Computed values

An N atom (bonded to 2 H and C, and to Ga of the surface; donating an H bond to O) of intact adsorbed aniline on amorphous InGaZnO₄ bearing 6.9 OH groups per square nanometer (θ = 0.86 nm⁻²) was studied in HSE06 ΔSCF on r2SCAN+rVV10 geometries (remark: its lab check passed, but had no case like this; one small patch, and a learned potential made the glass; the surface is metastable, as it has a lower form), where its core-level N 1s binding energy (from the vacuum level of the adsorbate-free surface, calibrated to one measured line) equals 405.14 eV.
An N atom (bonded to 2 C, and to Ti of the surface) of intact adsorbed pyridine on clean TiN(100) (θ = 0.86 nm⁻²) was studied in r2SCAN ΔSCF on r2SCAN+rVV10 geometries (remark: its lab check passed, but had no case like this), where its core-level N 1s binding energy (from the Fermi level, calibrated to one measured line) equals 397.90 eV, its core-level N 1s binding-energy shift (relative to the substrate's own line) equals 0.69 eV, its initial-state part of the N 1s shift (relative to the substrate's own line) equals -0.15 eV and its final-state (screening) part of the N 1s shift (relative to the substrate's own line) equals 0.84 eV.
An N atom (in C12H34N4Zr; bonded to H, 2 C and Zr) of reacted Zr(NEtMe)4 (turned into C12H34N4Zr (with H2 from the slab, on O)) on amorphous SiO₂ bearing 4.1 OH groups per square nanometer (θ = 0.69 nm⁻²) was studied in HSE06 ΔSCF on r2SCAN+rVV10 geometries (remark: its lab check passed, but had no case like this; one small patch, and a learned potential made the glass; the surface is metastable, as it has a lower form; other products may be lower), where its core-level N 1s binding energy (from the vacuum level of the adsorbate-free surface, calibrated to one measured line) equals 406.16 eV.
Within RPBE ΔSCF on r2SCAN+rVV10 geometries, an N atom (bonded to 2 C and Si) of intact adsorbed SiH3(NiPr2) on O-precovered Ru(0001) (0.25 ML, hcp sites, 2×2) (θ = 0.99 nm⁻²) (remark: its lab check passed, but had no case like this; at best metastable, as a reacted form is lower; the hole is probably overscreened in this small cell) is found to have a core-level N 1s binding energy (from the Fermi level, calibrated to one measured line) of 398.09 eV.